{"formula": "Ge4SnSSe4", "sg": "R3m", "case": "+1.5% uniaxial strain along [1-100]", "xc": "r²SCAN", "remark": "without LO-TO splitting", "highest phonon wavenumber at q = 0 (without LO–TO splitting) [cm-1]": 254}
{"formula": "Ga3AlN3P", "sg": "P3m1", "xc": "GGA-PBEsol", "second-order elastic constant C33 [GPa]": 301.1, "second-order elastic constant C44 [GPa]": 60.96, "Hill-averaged Poisson ratio": 0.290, "calculated Vickers hardness (empirical relation) [GPa]": 10.49, "v_L (polycrystal) [km s⁻¹]": 6.954, "v_t (polycrystal) [km s⁻¹]": 3.781}